Simulation summary

- wurtzite AlN (space group P6_3mc), Sc_Al center, charge 0, atom: N with 4 Al at 1.91 to 1.93 Å, 3.0 Å from the defect: r2SCAN ΔSCF (remark: such values missed their lab check) EB(N 1s) − EB(N 1s, perfect crystal) 0.19 eV, initial-state contribution to the N 1s core-level shift relative to the perfect crystal 0.29 eV, core-hole screening component of the nitrogen 1s XPS chemical shift vs. the defect-free crystal -0.10 eV
- beta-Si3N4 (space group P63/m), Mg on Si's site next to interstitial H, charge -1, atom: N with 1 H at 1.05 Å, 2 Si at 1.74 Å and 1 Mg at 2.03 Å, 1.0 Å from the defect: PBEsol ΔSCF on r2SCAN geometries (remark: such values missed their lab check) nitrogen 1s core-electron binding energy minus its value at the same site in the defect-free lattice 0.06 eV, N 1s core-level shift with respect to the site-averaged pristine bulk value -0.23 eV
- monoclinic HfO2, N_i center, charge +1, atom: N with 2 O at 1.47 to 1.52 Å and 2 Hf at 2.16 to 2.45 Å, part of the defect: PBEsol ΔSCF on r2SCAN geometries (remark: such values missed their lab check) N 1s BE shift referenced to the nitrogen-on-oxygen defect with charge -1 5.29 eV
- wurtzite GaN (space group P63mc), Si on Ga's site next to interstitial N, charge 0, atom: N with 1 N at 1.44 Å, 1 Si at 1.66 Å and 1 Ga at 1.86 Å, part of the defect: HSE06 ΔSCF on r2SCAN geometries (remark: such values missed their lab check) EB(N 1s) − EB(N 1s, perfect crystal) -0.30 eV
- hydroxyl-covered anatase TiO2(001) with a terminal OH density of 4.7 × 10¹⁴ cm⁻², N atom (in C11H24HfN3; bonded to H, 2 C and Hf) of reacted HfCp(NMe2)3 (turned into C11H24HfN3 (with H from the slab, on O)), coverage 0.78 per nm²: r2SCAN ΔSCF on r2SCAN+rVV10 geometries (remark: not checked against measurements; the real surface's full reconstruction is left out; other products may be lower) BE(N 1s) − BE(N 1s of N bound to 2 C and one Hf in gas-phase HfCp(NMe2)3) 2.11 eV, initial-state shift ΔE_init(N 1s) relative to N bonded to 2 C and Hf in a free CpHf(NMe2)3 molecule 2.51 eV, final-state contribution to the N 1s core-level shift relative to N bonded to 2 C and Hf in gas-phase HfCp(NMe2)3 -0.40 eV
- bare Si(100) p(2×2) surface with tilted dimers, N atom (bonded to 2 C and Hf, and to Si of the surface; one of 2 alike) of intact adsorbed HfCp(NMe2)3, coverage 0.85 per nm²: PBEsol ΔSCF on r2SCAN+rVV10 geometries (remark: not checked against measurements; partly dissociated, with a bond stretched by over 18%) BE(N 1s) − BE(N 1s of N bound to 2 C and one Hf in gas-phase HfCp(NMe2)3) 1.71 eV
- amorphous SiO2 bearing 4.1 OH groups per square nanometer, N atom (bonded to 2 C and Hf, and to Si of the surface) of intact adsorbed Hf(NEtMe)4, coverage 0.69 per nm²: r2SCAN ΔSCF on r2SCAN+rVV10 geometries (remark: not checked against measurements; one small patch, and a learned potential made the glass; the surface is metastable, as it has a lower form; at best metastable, as a reacted form is lower) ΔBE(N 1s) relative to N bonded to 2 C and 1 Hf in Hf(NEtMe)4(g) 1.68 eV, N 1s core-level shift in the initial-state approximation, referenced to N bonded to 2 C and one Hf in the free Hf(NEtMe)4 molecule 2.16 eV, final-state contribution to the N 1s core-level shift relative to N bonded to 2 C and Hf in gas-phase Hf(NEtMe)4 -0.48 eV
- bare NiAl(110), N atom (bonded to 2 H and C, and to Al of the surface) of intact adsorbed MeNH2, coverage 1.08 per nm²: r2SCAN ΔSCF on r2SCAN+rVV10 geometries (remark: not checked against measurements) core-level N 1s binding-energy shift (relative to N bonded to 2 H and C in gaseous MeNH2, after adding the adsorbate-free surface's work function) 0.07 eV, initial-state part of the N 1s shift (relative to N bonded to 2 H and C in gaseous MeNH2, after adding the adsorbate-free surface's work function) 3.06 eV, final-state (screening) part of the N 1s shift (relative to N bonded to 2 H and C in gaseous MeNH2, after adding the adsorbate-free surface's work function) -2.99 eV
- amorphous Al2O3 bearing 7.2 OH groups per square nanometer, N atom (bonded to 2 C and Si; one of 2 alike) of intact adsorbed SiH(NMe2)3, coverage 0.90 per nm²: PBEsol ΔSCF on r2SCAN+rVV10 geometries (remark: not checked against measurements; one small patch, and a learned potential made the glass; the surface is metastable, as it has a lower form) N 1s core-level shift (CLS) referenced to N with 2 C and one Si as bonded neighbors in the free tris(dimethylamino)silane (3DMAS) molecule 0.58 eV
- bare amorphous InGaZnO4, N atom (bonded to 2 C and Ta, and to Zn of the surface) of intact adsorbed Ta(NMe2)5, coverage 0.86 per nm²: r2SCAN ΔSCF on r2SCAN+rVV10 geometries (remark: not checked against measurements; one small patch, and a learned potential made the glass; partly dissociated, with a bond stretched by over 18%; at best metastable, as a reacted form is lower; a bond of the surface opens) core-level N 1s binding-energy shift (relative to N bonded to 2 C and Ta in gaseous Ta(NMe2)5, 1.44, 1.45 and 2.03 Å from its heavy neighbours) 0.95 eV, initial-state part of the N 1s shift (relative to N bonded to 2 C and Ta in gaseous Ta(NMe2)5, 1.44, 1.45 and 2.03 Å from its heavy neighbours) 1.94 eV, final-state (screening) part of the N 1s shift (relative to N bonded to 2 C and Ta in gaseous Ta(NMe2)5, 1.44, 1.45 and 2.03 Å from its heavy neighbours) -0.99 eV
- pseudomorphic Al0.25Ga0.75N on GaN(0001), N atom (bonded to 1 H at 1.01 Å and 3 Ga at 1.95 Å; bonded to the added H; 3.7 Å into the Al0.25Ga0.75N from the interface at the Ga face (0001) of GaN) at interstitial H (charge +1; 2.7 Å into the Al0.25Ga0.75N from the interface at the Ga face (0001) of GaN) in a stack: r2SCAN ΔSCF on HSE06 geometries (remark: atoms' shifts narrowly missed their lab check; one small model of the interface; the alloy is an ordered stand-in) N 1s BE shift vs. the same atom without the defect 1.27 eV
- clean Ru(0001) surface, N atom (in C6H18N3Ti; bonded to 2 C and Ti) of the adsorbed product of the step Ti(NMe2)4 → Ti(NMe2)3* + NMe2*, coverage 0.99 per nm²: PBEsol ΔSCF on r2SCAN+rVV10 geometries (remark: not checked against measurements; the product may have lower forms; the hole is probably overscreened in this small cell) N 1s core-electron binding energy shift (ΔCEBE) referenced to N attached to 2 C and one Ti in gaseous Ti(N(CH3)2)4 after addition of the work function of the surface without adsorbates 0.11 eV
- bare NiSi(010), in the setting Pnma, whose b is the shortest axis, N atom (bonded to C and N, and to Si of the surface) of intact adsorbed benzotriazole, coverage 0.89 per nm²: PBEsol ΔSCF on r2SCAN+rVV10 geometries (remark: not checked against measurements; the thin slab distorts; the surface is metastable, as it has a lower form) core-level N 1s binding-energy shift (relative to N bonded to N and C in gaseous benzotriazole, after adding the adsorbate-free surface's work function) -1.22 eV
- adsorbate-free CoSi2(111) cut to expose an intact Si-Co-Si sandwich layer, N atom (bonded to 2 H and C, and to Si of the surface) of intact adsorbed MeNH2, coverage 0.91 per nm²: r2SCAN ΔSCF on r2SCAN+rVV10 geometries (remark: not checked against measurements) core-level N 1s binding-energy shift (relative to N bonded to 2 H and C in gaseous MeNH2, after adding the adsorbate-free surface's work function) 1.13 eV, initial-state part of the N 1s shift (relative to N bonded to 2 H and C in gaseous MeNH2, after adding the adsorbate-free surface's work function) 4.27 eV, final-state (screening) part of the N 1s shift (relative to N bonded to 2 H and C in gaseous MeNH2, after adding the adsorbate-free surface's work function) -3.14 eV
- clean Ir(111) surface, N atom (in C6H18HfN3; bonded to 2 C and Hf, and to Ir of the surface; one of 2 alike) of the adsorbed product of the step Hf(NMe2)4 → Hf(NMe2)3* + NMe2*, coverage 0.98 per nm²: RPBE ΔSCF on r2SCAN+rVV10 geometries (remark: not checked against measurements; the product may have lower forms) chemical shift of the nitrogen 1s binding energy relative to N with 2 C and one Hf as neighbours in TDMAH vapour, with the surface's pre-adsorption work function added 1.08 eV
- Si3N4 on the polar faces of Al0.25Ga0.75N, N atom (bonded to 3 Si at 1.73 to 1.86 Å; 3.0 Å from the defect's centre; 3.9 Å into the amorphous Si3N4 from the interface at the N face (000-1) of Al0.25Ga0.75N) at an N vacancy (charge +3; 1.8 Å into the amorphous Si3N4 from the interface at the N face (000-1) of Al0.25Ga0.75N) in a stack: r2SCAN ΔSCF on HSE06 geometries (remark: atoms' shifts narrowly missed their lab check; one small model of the interface) N 1s BE shift vs. the same atom without the defect 1.36 eV
- TiN(111) slab capped by a complete O plane in place of the next N plane, with one O–H bond per three capping O atoms, N atom (bonded to O, and to 3 Ti of the surface) of intact adsorbed NO, coverage 1.08 per nm²: PBEsol ΔSCF on r2SCAN+rVV10 geometries (remark: not checked against measurements; an idealized termination; a bond of the surface opens) N 1s binding energy shift relative to N bonded to 3 H in gas-phase NH3, with the work function of the adsorbate-free surface added -4.19 eV
- bare GaAs(110), N atom (in C6H18HfN3; bonded to 2 C and Hf; one of 2 alike) of the adsorbed product of the step Hf(NMe2)4 → Hf(NMe2)3* + NMe2*, coverage 0.74 per nm²: PBEsol ΔSCF on r2SCAN+rVV10 geometries (remark: not checked against measurements; the product may have lower forms) N 1s core-level shift with respect to N bound to 2 C and Hf in gas-phase Hf(NMe2)4 0.21 eV
- amorphous HfO2 and amorphous SiO2 between TiN(001) electrodes with 1.7 more O per nm², N atom (bonded to 6 Ti at 1.91 to 2.47 Å; 2.2 Å from the defect's centre; 1.8 Å into the electrode from the electrode's outer plane against the amorphous HfO2) at interstitial O (3.2 Å into the electrode from the electrode's outer plane against the amorphous HfO2) in a stack: PBEsol ΔSCF on r2SCAN geometries (remark: atoms' shifts narrowly missed their lab check; one small model of the interface) N 1s BE shift vs. the same atom without the defect -0.67 eV, N 1s chemical shift due to initial-state effects, relative to the same atom in the defect-free system -0.46 eV, ΔEB^final(N 1s), screening term only, vs. the same atom without the defect -0.21 eV
- clean W(110) surface, N atom (bonded to 2 C and Si, and to W of the surface; one of 2 alike) of intact adsorbed SiMe2(NMe2)2, coverage 0.88 per nm²: PBEsol ΔSCF on r2SCAN+rVV10 geometries (remark: not checked against measurements; at best metastable, as a reacted form is lower) work-function-corrected N 1s BE shift (adsorbate-free surface Φ added) relative to N bonded to 2 C and Si in gas-phase Me2Si(NMe2)2 1.08 eV
- bare Rh(111), N atom (bonded to 3 Rh of the surface) of adsorbed atomic N, coverage 1.01 per nm²: PBEsol ΔSCF on r2SCAN+rVV10 geometries (remark: not checked against measurements) N 1s binding energy shift relative to N bonded to 3 H in gas-phase NH3, with the work function of the adsorbate-free surface added -2.56 eV
- H:Si0.5Ge0.5(100)-(2×1) with both atoms of every dimer singly H-terminated, N atom (in C6H18N3Zr; bonded to 2 C and Zr; one of 3 alike) of the adsorbed product of the step Si-H* + Zr(NMe2)4 → Si-Zr(NMe2)3* + HNMe2, coverage 0.82 per nm²: PBEsol ΔSCF on r2SCAN+rVV10 geometries (remark: not checked against measurements; one random arrangement of the alloy; the product may have lower forms) N 1s CLS (reference: N coordinated to 2 C and 1 Zr in a free Zr(NMe2)4 molecule) 0.00 eV
- Si3N4-covered GaN(1-100), N atom (bonded to 4 Ga at 1.94 to 1.96 Å; 6.3 Å into the GaN from the interface) in a stack: HSE06 ΔSCF (remark: atoms' shifts narrowly missed their lab check; one small model of the interface) ΔBE(N 1s) vs. the GaN interior mean 0.00 eV
- clean RuAl(110) slab, N atom (bonded to 2 C and Ti; N-C 1.43 to 1.44 Å, N-Ti 1.95 Å) of intact adsorbed Ti(NMe2)4, coverage 1.00 per nm²: RPBE ΔSCF on r2SCAN+rVV10 geometries (remark: not checked against measurements) N 1s core-electron binding energy shift (ΔCEBE) referenced to N attached to 2 C and one Ti in gaseous Ti(N(CH3)2)4 after addition of the work function of the surface without adsorbates -0.05 eV